Relaxed structures from a DFT study of interstitial Cr in Al7BN8 (Cm)

They can include metastable forms and reference structures, such as a clean host or a free molecule. Learned potentials proposed many of the starting structures, and made any amorphous part.

A periodic cell (Al42B6CrN48, charge +4, atomic moments summing to 1.8 μB), relaxed in r2SCAN with forces of up to 0.18 eV/Å left:
97
Lattice="9.7657 0 0.0055 4.8829 -9.1373 0.0027 -0.0177 0 -10.5579" pbc="T T T"
Al 4.97 -6.136 -10.547
N 3.073 -0.009 -10.541
N 8.052 -3.003 -10.438
Al 7.187 -1.414 -9.88
Al 2.618 -1.619 -9.84
Al 12.221 -7.586 -9.661
Al 2.485 -4.644 -9.685
Al 7.288 -4.579 -9.697
N 5.378 -1.566 -9.694
N 5.463 -7.681 -9.615
Al 7.334 -7.666 -9.628
N 10.33 -7.594 -9.626
N 5.441 -4.564 -9.638
N 10.322 -4.565 -9.605
N 10.371 -1.581 -9.585
Cr 8.932 -2.681 -8.545
N 7.915 -1.36 -8.114
N 3.007 -1.798 -8.022
Al 4.903 -7.572 -7.864
Al 4.887 -4.636 -7.88
Al 4.902 -1.599 -7.893
Al 9.836 -7.69 -7.849
N 12.778 -7.5 -7.8
N 2.969 -4.832 -7.816
Al 10.027 -4.732 -7.792
N 7.95 -4.344 -7.782
Al 1.191 -1.343 -7.8
N 7.925 -7.683 -7.727
N 10.369 -2.999 -7.073
Al 12.234 -9.094 -6.986
N 10.597 -6.212 -6.96
B 12.24 -6.186 -6.978
N 5.548 -6.077 -6.999
Al 2.549 -3.256 -6.982
N 5.687 -3.132 -6.984
N 5.504 -0.095 -7.021
N 5.824 -8.94 -6.906
Al 7.374 -6.05 -6.939
B 7.284 -8.616 -6.686
B 7.145 -3.388 -6.731
N 7.877 -9.047 -5.37
N 12.752 -6.121 -5.415
N 7.812 -3.094 -5.411
Al 4.877 -6.101 -5.261
N 3.098 -3.058 -5.278
Al 9.73 -3.038 -5.291
Al 4.896 -0.003 -5.271
N 7.986 -0.027 -5.281
Al 4.959 -9.117 -5.222
N 7.996 -6.075 -5.228
Al 9.872 -6.129 -5.224
Al 4.961 -3.064 -5.206
Al 12.25 -7.655 -4.368
Al 2.479 -4.572 -4.384
N 10.358 -4.546 -4.414
Al 2.475 -1.549 -4.388
N 5.461 -1.511 -4.365
Al 7.327 -1.494 -4.367
N 10.36 -1.544 -4.41
N 10.374 -7.654 -4.345
N 5.481 -7.591 -4.328
Al 7.353 -7.534 -4.275
N 5.484 -4.605 -4.345
Al 7.345 -4.629 -4.288
Al 4.93 -7.641 -2.559
Al 9.835 -7.608 -2.57
Al 4.95 -4.582 -2.574
Al 9.829 -4.609 -2.627
N 3.035 -4.466 -2.572
N 3.032 -1.661 -2.556
Al 4.948 -1.539 -2.581
Al 9.82 -1.509 -2.628
N 12.784 -7.753 -2.543
N 7.914 -7.477 -2.477
N 7.922 -4.704 -2.476
N 7.911 -1.419 -2.544
N 10.598 -3.061 -1.859
B 12.206 -9.09 -1.761
B 2.475 -3.099 -1.835
N 5.698 -6.111 -1.722
B 7.315 -6.122 -1.699
N 10.414 -6.083 -1.708
Al 12.254 -6.104 -1.727
N 5.562 -3.06 -1.72
Al 7.398 -3.047 -1.717
N 0.64 -0.035 -1.709
Al 2.477 -0.009 -1.728
N 5.689 -0.002 -1.745
N 2.947 -3.144 -0.252
N 12.729 -9.087 -0.207
N 7.842 -6.106 -0.083
Al 4.847 -3.101 -0.053
Al 10.045 -3.094 -0.148
Al 9.836 -9.109 -0.013
Al 9.732 -6.106 -0.006
N 12.884 -6.118 0.004
Al 9.734 -0.019 0.003

A periodic cell (Al105B15CrN120, charge +4, atomic moments summing to 1.8 μB), relaxed in r2SCAN with forces of up to 0.11 eV/Å left:
241
Lattice="9.7746 -9.1373 5.2844 -9.7746 -9.1373 -5.2844 4.8652 -9.1373 -10.5552" pbc="T T T"
Al 0.04 -22.845 -13.144
Al 0.026 -19.812 -13.147
N -1.892 -19.678 -13.083
N -1.881 -16.889 -13.099
Al -4.854 -16.834 -13.117
Al 0.014 -16.827 -13.148
N 0.796 -21.321 -12.298
B -2.47 -18.342 -12.265
N 0.622 -18.31 -12.27
N -4.326 -15.293 -12.251
Al -2.473 -15.344 -12.257
N 0.87 -15.379 -12.213
N 2.967 -21.302 -10.703
N -1.943 -18.278 -10.699
N 2.954 -15.329 -10.667
Al 4.865 -27.394 -10.551
Al 0.067 -21.315 -10.553
Al -0.046 -18.297 -10.556
N -1.794 -15.214 -10.566
N 3.172 -24.307 -10.494
Al 4.84 -21.271 -10.544
N 3.11 -18.303 -10.519
Al -4.951 -15.275 -10.513
Al 0.077 -15.256 -10.493
N 3.068 -12.172 -10.534
N -1.784 -12.168 -10.41
Al 0.121 -12.182 -10.396
Al 2.388 -22.811 -9.721
N -4.299 -13.748 -9.666
N 5.486 -25.895 -9.599
N 0.578 -19.783 -9.642
Al 2.441 -19.781 -9.641
N 5.514 -19.809 -9.634
Al 2.454 -16.857 -9.572
N 0.574 -16.802 -9.623
N -4.3 -16.745 -9.632
Al -2.42 -16.739 -9.642
N 5.483 -16.731 -9.639
Al -2.426 -13.786 -9.566
N 0.636 -13.735 -9.609
Al 2.505 -13.707 -9.633
N 5.432 -13.733 -9.646
N 0.645 -10.637 -9.599
Al 2.518 -10.644 -9.607
N 5.453 -10.628 -9.634
N 5.604 -22.729 -9.422
B 6.308 -22.235 -8.173
N 7.65 -22.806 -7.963
N 2.834 -22.764 -7.934
Al 0.028 -19.793 -7.87
Al 4.886 -19.74 -7.903
N 8.073 -19.674 -7.919
Al 4.943 -16.761 -7.857
Al 9.83 -16.687 -7.856
Al -4.86 -13.693 -7.865
Al 4.932 -13.708 -7.852
Al -4.845 -10.683 -7.878
Al 4.505 -23.162 -7.823
N 3.009 -19.622 -7.806
N 3.03 -16.879 -7.776
Al 0.039 -16.742 -7.841
N -1.871 -16.611 -7.814
N 7.912 -16.571 -7.81
N -1.859 -13.845 -7.776
N 7.894 -13.827 -7.811
Al 0.063 -13.737 -7.825
N 3.021 -13.594 -7.799
N -6.761 -10.787 -7.825
N 3.032 -10.792 -7.783
Al 0.057 -10.651 -7.826
Al 4.938 -10.702 -7.849
N -1.862 -10.521 -7.759
N 2.986 -7.495 -7.749
N 5.663 -21.414 -7.161
N 0.614 -21.294 -7.004
N 10.198 -21.32 -6.98
Al 2.436 -21.233 -7.001
Cr 7.974 -21.248 -6.961
N 0.804 -18.269 -7.017
B 2.431 -18.257 -6.996
N 5.546 -18.298 -7.003
Al 7.376 -18.158 -6.971
N 10.611 -18.198 -6.987
N -4.092 -15.219 -7.027
B -2.453 -15.225 -6.986
N 0.646 -15.242 -6.977
Al 2.484 -15.232 -6.967
N 5.688 -15.238 -7.022
B 7.317 -15.208 -7.01
N 10.427 -15.201 -6.974
B -7.355 -12.173 -7.019
N -4.254 -12.188 -7.013
Al -2.411 -12.188 -6.97
N 0.806 -12.194 -7.012
B 2.437 -12.204 -6.984
N 5.519 -12.204 -6.996
Al 7.351 -12.197 -6.986
N -4.086 -9.151 -7.031
Al 2.463 -9.19 -6.954
N 5.682 -9.177 -6.996
B -2.455 -9.143 -6.987
N 0.634 -9.145 -6.968
B 2.291 -6.368 -6.841
N 2.964 -18.282 -5.403
N 12.751 -18.221 -5.366
N -1.922 -15.219 -5.403
N 7.836 -15.233 -5.41
N -6.827 -12.185 -5.424
N 2.963 -12.197 -5.404
N -1.934 -9.138 -5.381
N 2.91 -6.134 -5.402
N 3.12 -21.333 -5.289
Al 4.985 -21.348 -5.268
Al 4.859 -18.282 -5.287
N 8.022 -18.278 -5.255
Al 0.123 -18.25 -5.263
Al -0.021 -15.226 -5.265
N 3.132 -15.233 -5.254
Al 5.007 -15.234 -5.261
Al 9.721 -15.222 -5.281
Al -4.919 -12.19 -5.291
N -1.764 -12.188 -5.257
Al 4.865 -12.201 -5.279
N 7.982 -12.179 -5.267
N -6.646 -9.155 -5.271
Al -4.767 -9.162 -5.272
Al -0.039 -9.155 -5.258
Al 9.906 -18.247 -5.239
Al 0.111 -12.193 -5.248
Al 4.978 -9.159 -5.24
N 3.104 -9.142 -5.241
Al 0.075 -6.105 -5.228
N 0.583 -19.81 -4.359
Al 2.471 -19.83 -4.378
N 5.495 -19.804 -4.396
Al -2.398 -16.754 -4.366
N 5.489 -16.797 -4.374
Al 7.363 -16.773 -4.367
Al 2.486 -16.721 -4.377
N -4.293 -13.678 -4.367
Al -2.411 -13.672 -4.368
Al 2.487 -13.749 -4.37
N 5.492 -13.691 -4.363
Al 7.373 -13.676 -4.369
N 10.317 -13.726 -4.377
N -4.294 -10.7 -4.365
Al -2.413 -10.707 -4.372
N 5.469 -10.698 -4.364
Al 7.344 -10.697 -4.379
Al -7.298 -10.638 -4.38
Al 2.481 -10.647 -4.369
Al -7.268 -7.678 -4.382
N 0.545 -4.531 -4.375
Al 2.424 -4.529 -4.384
Al 7.361 -19.699 -4.275
N 0.608 -16.715 -4.346
N 10.368 -16.699 -4.34
Al 12.24 -16.674 -4.343
N 0.607 -13.732 -4.346
N 0.602 -10.648 -4.348
N 0.555 -7.65 -4.33
Al 2.436 -7.689 -4.326
N -4.278 -7.616 -4.346
Al -2.409 -7.596 -4.349
N -1.998 -4.298 -2.731
Al 4.952 -16.751 -2.598
Al 9.797 -16.8 -2.575
Al 0.077 -16.735 -2.574
Al 0.067 -13.686 -2.577
Al 4.966 -13.721 -2.593
Al 9.868 -13.7 -2.576
N 7.897 -10.76 -2.554
Al 0.075 -10.683 -2.573
Al 4.947 -10.645 -2.589
Al 0.061 -7.608 -2.55
Al 4.929 -7.619 -2.568
Al -3.939 -4.647 -2.59
Al -0.05 -4.509 -2.609
N 2.998 -4.435 -2.554
N 7.902 -16.895 -2.523
N -1.837 -16.817 -2.509
N 3.033 -16.624 -2.541
N 3.045 -13.837 -2.521
N -1.846 -13.563 -2.522
N 7.938 -13.592 -2.529
N -1.843 -10.814 -2.536
N 3.027 -10.525 -2.53
N 3 -7.724 -2.515
N -1.873 -7.546 -2.441
B 2.481 -15.251 -1.771
B -2.431 -12.182 -1.751
N 5.707 -12.18 -1.764
B 7.347 -12.139 -1.766
N 0.575 -6.036 -1.751
N 0.774 -3.024 -1.751
Al 2.498 -18.271 -1.715
N 0.659 -18.244 -1.706
N 10.554 -15.297 -1.69
Al -2.373 -15.189 -1.689
N 0.842 -15.202 -1.705
N 5.554 -15.242 -1.739
Al 7.389 -15.24 -1.73
N 0.671 -12.196 -1.674
Al 2.513 -12.172 -1.739
Al -2.409 -9.245 -1.68
N 0.812 -9.137 -1.729
B 2.447 -9.116 -1.73
N 5.531 -9.13 -1.73
Al 7.37 -9.12 -1.717
Al 2.441 -6.059 -1.722
Al -2.361 -2.825 -1.69
B -2.514 -6.57 -1.459
N 3.031 -15.305 -0.185
N 7.864 -12.112 -0.222
N 2.997 -9.1 -0.156
Al 4.945 -15.284 -0.026
Al 0.175 -15.233 0.035
N 7.987 -15.242 0.028
Al 5.073 -12.157 -0.007
Al 9.752 -12.152 -0.02
N 3.184 -12.143 -0.006
Al 0.119 -9.128 0.018
Al 4.899 -9.108 -0.018
N 8.026 -9.09 0.005
Al 0.003 -6.106 -0.006
N 3.102 -6.072 -0.004
Al 4.989 -6.078 0.014
Al 0.116 -3.037 0.013
Al 2.76 -13.747 0.691
Al 7.429 -13.645 0.721
Al 2.518 -10.621 0.817
N 5.497 -13.747 0.891
N 5.559 -10.616 0.88
Al 7.429 -10.585 0.872
Al 2.5 -7.559 0.899
N 5.49 -7.623 0.923
Al 2.468 -4.593 0.904
Al 5.118 -10.527 2.638
Al 9.846 -10.605 2.704
N 7.896 -10.391 2.767
B 7.372 -9.03 3.564

A periodic cell (Al105B15CrN120, charge +2, atomic moments summing to 1.8 μB), relaxed in r2SCAN with forces of up to 0.12 eV/Å left:
241
Lattice="9.7746 -9.1373 5.2844 -9.7746 -9.1373 -5.2844 4.8652 -9.1373 -10.5552" pbc="T T T"
Al 0.036 -22.86 -13.132
Al 0.031 -19.793 -13.131
N -1.891 -19.681 -13.072
N -1.874 -16.884 -13.069
Al 0.043 -16.77 -13.137
Al -4.827 -16.729 -13.138
Al 0.06 -13.697 -13.133
N 0.798 -21.329 -12.296
B -2.454 -18.272 -12.268
N 0.63 -18.282 -12.273
N -4.238 -15.229 -12.265
Al -2.399 -15.231 -12.253
N 0.803 -15.239 -12.301
N 2.967 -21.339 -10.693
N -1.922 -18.269 -10.669
N 2.969 -15.279 -10.735
N -1.917 -12.183 -10.67
Al -0.023 -18.281 -10.556
N 3.127 -18.324 -10.569
Al -4.907 -15.219 -10.553
Al 0.115 -15.237 -10.552
Al -0.021 -12.177 -10.561
Al 4.857 -9.136 -10.55
N 3.119 -24.365 -10.541
Al 0.097 -21.325 -10.539
N -1.758 -15.224 -10.524
N 3.111 -12.209 -10.488
Al 2.479 -19.798 -9.656
Al 2.498 -16.837 -9.71
Al 2.495 -13.767 -9.684
Al -2.419 -13.732 -9.657
N 5.501 -13.747 -9.658
N 5.474 -25.913 -9.633
Al 2.472 -22.881 -9.646
N 5.484 -22.822 -9.632
N 0.594 -19.779 -9.639
N 5.487 -19.835 -9.633
N 0.617 -16.776 -9.636
N -4.279 -16.71 -9.624
Al -2.403 -16.712 -9.64
N 5.494 -16.738 -9.65
N -4.287 -13.727 -9.628
N 0.61 -13.68 -9.647
N 0.592 -10.684 -9.617
Al 2.469 -10.692 -9.642
N 5.458 -10.637 -9.621
Al 4.944 -22.862 -7.852
Al 0.057 -19.817 -7.86
Al 4.948 -19.822 -7.854
N 3.092 -17.138 -7.878
Al 0.064 -16.751 -7.873
Al 5.016 -16.834 -7.879
N 3.124 -14.075 -7.946
Al 4.977 -13.787 -7.89
Al -4.829 -13.69 -7.852
Al -0.002 -13.728 -7.934
Al -4.833 -10.671 -7.854
Al 0.002 -10.562 -7.875
N 3.025 -22.976 -7.8
N 7.917 -22.725 -7.783
N 7.923 -19.934 -7.783
N 3.024 -19.752 -7.803
Al 9.839 -19.813 -7.846
Al 9.835 -16.744 -7.848
N -1.831 -16.606 -7.786
N 7.916 -16.641 -7.79
N -1.855 -13.814 -7.793
N 7.895 -13.845 -7.793
N -6.744 -10.781 -7.798
N 3.012 -10.682 -7.754
Al 4.96 -10.663 -7.841
N -1.878 -10.525 -7.795
N 3.028 -7.448 -7.801
Al 2.584 -15.644 -7.086
Al 2.478 -21.358 -6.971
N 0.639 -21.321 -6.988
N 5.703 -21.338 -7.004
B 7.33 -21.33 -6.989
N 10.424 -21.324 -6.979
B 2.472 -18.386 -7.044
N 0.823 -18.279 -7.023
N 5.557 -18.323 -6.98
Al 7.394 -18.296 -6.966
N 10.581 -18.276 -7.001
N 5.718 -15.282 -7.012
B 7.336 -15.257 -6.989
N -4.055 -15.219 -7.006
B -2.44 -15.226 -6.989
N 0.73 -15.191 -6.998
N 10.413 -15.228 -6.984
B -7.33 -12.181 -6.995
N -4.242 -12.18 -6.988
Al -2.414 -12.166 -6.979
N 5.48 -12.225 -7.012
Al 7.346 -12.2 -6.985
N -4.085 -9.135 -7.012
B -2.461 -9.124 -6.991
N 0.635 -9.098 -6.98
N 5.686 -9.133 -6.998
N 0.803 -12.051 -6.946
Al 2.472 -9.013 -6.949
B 2.34 -11.634 -6.799
Cr 2.005 -13.567 -6.397
N 2.977 -18.277 -5.404
N 12.731 -18.279 -5.38
N -1.891 -15.214 -5.396
N 7.84 -15.23 -5.384
N -6.805 -12.178 -5.399
N 2.959 -12.064 -5.366
N -1.928 -9.136 -5.401
N 2.97 -6.073 -5.394
Al 4.998 -21.322 -5.251
Al 0.131 -18.283 -5.258
Al 4.876 -18.292 -5.275
Al -0.016 -15.244 -5.268
N 3.089 -15.175 -5.32
Al 5.028 -15.228 -5.273
Al 9.747 -15.226 -5.268
Al -4.913 -12.18 -5.276
Al 4.899 -12.15 -5.277
N 7.981 -12.183 -5.256
N -6.653 -9.137 -5.256
Al -4.779 -9.136 -5.254
Al -0.035 -9.095 -5.264
N 3.125 -21.32 -5.25
N 8.011 -18.276 -5.234
Al 9.888 -18.267 -5.248
N -1.79 -12.179 -5.243
Al 0.032 -12.095 -5.175
N 3.121 -9.098 -5.231
Al 5.004 -9.112 -5.24
Al 0.121 -6.073 -5.25
N 0.612 -19.817 -4.352
Al 2.49 -19.835 -4.356
Al 7.357 -19.769 -4.364
Al -2.392 -16.786 -4.357
N 5.46 -16.772 -4.358
Al 7.359 -16.785 -4.357
N 0.618 -16.716 -4.361
Al 2.492 -16.732 -4.355
Al 12.252 -16.71 -4.361
N -4.293 -13.68 -4.357
Al -2.43 -13.677 -4.361
N 0.713 -13.688 -4.44
Al 7.358 -13.672 -4.358
N 10.362 -13.729 -4.35
N -4.299 -10.684 -4.355
Al -2.431 -10.676 -4.357
Al 7.373 -10.683 -4.356
Al -7.291 -10.629 -4.368
Al -7.286 -7.653 -4.356
N -4.286 -7.592 -4.358
Al -2.409 -7.576 -4.37
N 0.611 -7.62 -4.352
N 0.606 -4.53 -4.351
Al 2.484 -4.526 -4.353
N 5.485 -19.778 -4.344
N 10.37 -16.721 -4.346
N 5.433 -13.671 -4.348
N 5.486 -10.669 -4.349
N 0.594 -10.585 -4.324
Al 2.467 -10.531 -4.278
Al 2.487 -7.603 -4.341
Al 2.603 -13.746 -4.154
Al 0.069 -16.766 -2.572
Al 4.955 -16.738 -2.567
Al 9.819 -16.728 -2.574
Al 0.083 -13.688 -2.585
Al 9.821 -13.686 -2.573
Al 4.97 -10.632 -2.56
Al 0.065 -7.599 -2.579
Al 4.956 -7.613 -2.564
Al 0.069 -4.579 -2.576
N -1.842 -16.878 -2.518
N 7.903 -16.873 -2.515
N 3.036 -16.608 -2.52
Al 5.003 -13.703 -2.529
N -1.826 -13.591 -2.549
N 7.898 -13.575 -2.517
N -1.854 -10.799 -2.531
N 7.917 -10.778 -2.514
Al 0.053 -10.65 -2.547
N 3.05 -10.516 -2.485
N 3.043 -7.731 -2.504
N -1.852 -7.508 -2.541
N -1.847 -4.7 -2.518
N 3.034 -4.439 -2.51
N 3.081 -13.823 -2.413
N 0.657 -18.269 -1.711
Al 2.495 -18.276 -1.698
Al -2.385 -15.231 -1.707
N 0.831 -15.217 -1.749
B 2.458 -15.242 -1.667
N 5.545 -15.234 -1.699
Al 7.383 -15.227 -1.688
N 10.581 -15.212 -1.726
B 12.218 -15.202 -1.716
B -2.434 -12.183 -1.722
N 0.67 -12.179 -1.728
N 5.71 -12.163 -1.717
B 7.338 -12.169 -1.701
Al 2.509 -12.147 -1.651
Al -2.396 -9.152 -1.725
N 0.83 -9.129 -1.729
B 2.459 -9.118 -1.69
N 5.554 -9.12 -1.704
Al 7.392 -9.132 -1.688
B -2.426 -6.116 -1.741
N 0.661 -6.093 -1.724
Al 2.496 -6.085 -1.697
Al -2.376 -3.056 -1.687
N 0.815 -3.043 -1.729
N 2.975 -15.239 -0.101
N 7.864 -12.176 -0.111
N 2.99 -9.137 -0.106
Al 0.128 -15.226 0.022
Al 4.879 -15.229 0.018
N 8.02 -15.226 0.032
Al 0.001 -12.194 0.001
Al 5.023 -12.175 0.046
Al 9.761 -12.177 0.014
Al 0.137 -9.153 0.02
Al 4.89 -9.132 0.014
N 8.032 -9.129 0.035
Al 0.006 -6.105 -0.014
N 3.142 -6.095 0.024
Al 5.008 -6.093 0.029
Al 0.131 -3.056 0.03
N 3.145 -12.179 0.056
Al 2.5 -13.675 0.933
N 5.5 -13.731 0.928
Al 7.382 -13.734 0.922
Al 2.505 -10.69 0.937
N 5.509 -10.625 0.933
Al 7.389 -10.624 0.928
Al 2.512 -7.584 0.913
N 5.509 -7.632 0.929
Al 2.505 -4.605 0.905
Al 9.848 -10.648 2.712
N 7.932 -10.539 2.78
B 7.343 -9.146 3.572

A periodic cell (Al105B15CrN120, atomic moments summing to 1.8 μB), relaxed in r2SCAN with forces of up to 0.12 eV/Å left:
241
Lattice="9.7746 -9.1373 5.2844 -9.7746 -9.1373 -5.2844 4.8652 -9.1373 -10.5552" pbc="T T T"
Al 0.051 -22.851 -13.141
Al 0.037 -19.791 -13.121
N -1.879 -19.67 -13.073
N -1.887 -16.882 -13.069
Al 0.022 -16.759 -13.108
Al -4.849 -16.741 -13.131
Al 0.05 -13.7 -13.143
N 0.794 -21.323 -12.284
B -2.46 -18.278 -12.271
N 0.634 -18.274 -12.268
N -4.252 -15.229 -12.275
Al -2.412 -15.233 -12.265
N 0.793 -15.226 -12.276
N -1.913 -12.244 -10.805
N 2.952 -21.328 -10.651
N -1.927 -18.279 -10.679
Al -0.025 -18.278 -10.55
Al -4.898 -15.226 -10.556
N 2.955 -15.214 -10.636
Al -0.009 -12.187 -10.58
N 3.117 -24.357 -10.535
Al 0.104 -21.323 -10.532
Al 4.852 -21.321 -10.546
N 3.114 -18.277 -10.516
N -1.77 -15.246 -10.54
Al 0.106 -15.232 -10.526
Al 4.857 -15.227 -10.542
N 3.132 -12.199 -10.543
Al -2.395 -13.754 -9.658
N 0.685 -10.688 -9.705
Al 2.546 -10.68 -9.693
N 5.454 -25.902 -9.624
Al 2.466 -22.883 -9.636
N 5.477 -22.816 -9.635
N 0.594 -19.775 -9.63
Al 2.476 -19.769 -9.631
N 5.48 -19.823 -9.636
N 0.596 -16.781 -9.629
Al 2.478 -16.785 -9.629
N -4.294 -16.729 -9.639
Al -2.411 -16.733 -9.644
N 5.481 -16.728 -9.634
N -4.273 -13.729 -9.639
N 0.581 -13.676 -9.625
Al 2.474 -13.662 -9.627
N 5.488 -13.734 -9.631
N 5.448 -10.643 -9.625
N -1.574 -11.268 -8.202
Al 4.939 -22.857 -7.861
Al 0.058 -19.804 -7.852
Al 4.951 -19.789 -7.856
Al 9.829 -19.808 -7.864
Al 0.059 -16.76 -7.851
Al 4.952 -16.769 -7.853
Al 9.831 -16.74 -7.862
Al -4.835 -13.706 -7.869
Al 4.954 -13.699 -7.856
Al 0.301 -10.77 -7.921
Al -4.862 -10.677 -7.861
N 3.026 -22.965 -7.795
N 7.905 -22.744 -7.831
N 7.913 -19.921 -7.82
N 3.032 -19.672 -7.79
N 3.034 -16.887 -7.79
N -1.859 -16.667 -7.802
N 7.915 -16.626 -7.816
N -1.864 -13.992 -7.79
Al 0.055 -13.756 -7.849
N 7.908 -13.816 -7.812
N 3.04 -13.59 -7.787
N -6.764 -10.812 -7.809
N 2.985 -10.775 -7.802
Al 4.918 -10.67 -7.845
N 3.006 -7.494 -7.795
B -2.041 -10.126 -7.632
B 7.337 -21.365 -7.029
N 0.655 -21.309 -6.986
Al 2.492 -21.316 -6.978
N 5.687 -21.33 -7.023
N 10.421 -21.324 -7.009
N 0.82 -18.281 -7.007
B 2.449 -18.28 -6.99
N 5.542 -18.28 -6.982
Al 7.387 -18.267 -7.006
N 10.59 -18.274 -7.029
B -2.431 -15.281 -7.028
N 0.657 -15.255 -6.985
N -4.084 -15.241 -7.023
Al 2.497 -15.242 -6.976
N 5.695 -15.23 -7.02
B 7.335 -15.215 -7.001
N 10.417 -15.227 -7.002
Al -2.401 -12.422 -6.953
N 0.868 -12.257 -6.98
B -7.335 -12.176 -7.01
N -4.221 -12.189 -7.005
B 2.464 -12.242 -6.964
N 5.522 -12.181 -6.992
Al 7.366 -12.18 -6.98
N 0.552 -9.155 -7.007
N -4.421 -9.092 -6.98
Al 2.453 -9.124 -6.974
N 5.678 -9.139 -7.008
Cr -2.516 -8.623 -6.798
N 7.853 -15.216 -5.463
N 2.975 -18.279 -5.385
N 12.776 -18.265 -5.418
N -1.914 -15.241 -5.39
N -6.803 -12.177 -5.406
N 2.994 -12.197 -5.389
N 2.984 -6.083 -5.392
N 3.123 -21.324 -5.251
Al 4.993 -21.335 -5.264
Al 0.112 -18.28 -5.257
Al 4.876 -18.277 -5.264
N 8.038 -18.283 -5.269
Al 9.924 -18.275 -5.27
Al -0.018 -15.241 -5.272
N 3.131 -15.231 -5.252
Al 5.011 -15.229 -5.26
Al 9.753 -15.237 -5.286
Al -4.903 -12.177 -5.283
N -1.755 -12.184 -5.254
Al 4.885 -12.19 -5.268
N 8.002 -12.177 -5.256
N 3.105 -9.136 -5.257
Al 4.989 -9.138 -5.253
Al 0.115 -6.092 -5.252
Al 0.127 -12.195 -5.242
N -6.72 -9.136 -5.216
Al -4.863 -9.134 -5.187
Al -0.012 -9.143 -5.204
N -1.857 -9.076 -4.955
Al 7.367 -19.851 -4.56
N 0.603 -19.822 -4.356
Al 2.476 -19.834 -4.365
N 5.506 -19.792 -4.357
Al -2.394 -16.787 -4.364
N 5.491 -16.775 -4.351
Al 7.381 -16.755 -4.399
N 0.596 -16.736 -4.36
Al 2.467 -16.717 -4.375
N 10.423 -16.731 -4.39
Al 12.287 -16.725 -4.379
N -4.273 -13.675 -4.368
N 0.605 -13.744 -4.351
Al 2.488 -13.744 -4.36
N 5.501 -13.688 -4.352
Al 7.381 -13.675 -4.372
N 5.481 -10.682 -4.353
Al 7.364 -10.69 -4.359
Al -7.313 -10.639 -4.351
Al 2.498 -10.64 -4.361
Al -7.312 -7.633 -4.352
Al 2.495 -7.635 -4.358
N 0.599 -4.541 -4.356
Al 2.48 -4.538 -4.363
Al -2.392 -13.688 -4.345
N 10.354 -13.739 -4.347
N -4.3 -10.689 -4.347
Al -2.414 -10.706 -4.3
N 0.626 -10.659 -4.345
N -4.309 -7.57 -4.331
N 0.627 -7.62 -4.343
Al -2.425 -7.5 -4.199
N 8.055 -16.398 -2.707
Al 0.076 -16.766 -2.577
Al 4.858 -16.68 -2.6
Al 9.894 -16.69 -2.623
Al 0.063 -13.696 -2.572
Al 4.936 -13.694 -2.581
Al 9.835 -13.676 -2.568
Al 0.06 -10.681 -2.57
Al 4.944 -10.641 -2.573
Al 0.072 -7.591 -2.564
Al 4.943 -7.63 -2.574
Al 0.066 -4.578 -2.574
N -1.842 -16.877 -2.524
N 2.975 -16.584 -2.529
N 3.025 -13.821 -2.522
N -1.848 -13.585 -2.514
N 7.917 -13.441 -2.514
N -1.861 -10.828 -2.464
N 7.916 -10.756 -2.516
N 3.031 -10.531 -2.52
N 3.03 -7.74 -2.517
N -1.845 -4.689 -2.515
N 3.031 -4.447 -2.524
N -1.85 -7.432 -2.415
N 0.678 -18.274 -1.722
Al 2.526 -18.272 -1.698
Al -2.384 -15.231 -1.705
N 0.802 -15.224 -1.731
B 2.423 -15.23 -1.725
N 5.533 -15.206 -1.71
N 10.617 -15.201 -1.714
B 12.22 -15.201 -1.696
Al 7.372 -15.017 -1.704
B -2.43 -12.173 -1.697
N 0.652 -12.187 -1.706
Al 2.491 -12.178 -1.703
N 5.694 -12.166 -1.738
B 7.345 -12.138 -1.743
Al -2.39 -9.142 -1.685
N 0.808 -9.138 -1.736
B 2.446 -9.137 -1.722
N 5.533 -9.135 -1.71
Al 7.371 -9.141 -1.69
B -2.425 -6.095 -1.672
N 0.658 -6.083 -1.701
Al 2.497 -6.09 -1.699
Al -2.38 -3.045 -1.71
N 0.817 -3.048 -1.736
N 2.963 -15.234 -0.124
N 7.863 -12.168 -0.11
N 2.974 -9.136 -0.129
Al 0.024 -18.268 -0.008
Al 0.12 -15.22 0.023
Al 4.862 -15.22 0.007
N 7.995 -15.226 0.034
N 3.135 -12.184 0.018
Al 5.013 -12.177 0.02
Al 9.758 -12.177 0.011
Al 0.126 -9.138 0.026
Al 4.875 -9.136 0.004
N 8.015 -9.138 0.03
N 3.14 -6.089 0.021
Al 5.018 -6.094 0.022
Al 0.135 -3.059 0.019
Al 2.489 -13.677 0.897
N 5.499 -13.727 0.92
Al 7.377 -13.712 0.932
Al 2.496 -10.692 0.902
N 5.5 -10.632 0.918
Al 7.38 -10.624 0.921
Al 2.498 -7.582 0.904
N 5.501 -7.64 0.919
Al 2.5 -4.6 0.907
Al 9.851 -10.646 2.708
N 7.935 -10.532 2.762
B 7.359 -9.133 3.546
